DFT results

HSE06 run on beta-Si3N4 (space group P63/m), Al on Si's site next to a vacancy of N, charge -1, spin 1/2, on the N site with 3 Si at a mean 1.73 Å, about Cs symmetry, nucleus: N with 2 Si at 1.70 Å and 1 Al at 1.89 Å, 2.98 Å from the atom with the most spin finished: isotropic ¹⁴N hyperfine coupling a = 10.8 MHz, axial ¹⁴N hyperfine coupling b (A∥ = a + 2b) = 1.25 MHz, quadrupole coupling eQVzz/h of ¹⁴N = -2.01 MHz, field-gradient asymmetry η = 0.38, net spin on the atom (in its Voronoi cell) = 0.028 electrons, net s spin on the atom (in its PAW sphere) = 0.004 electrons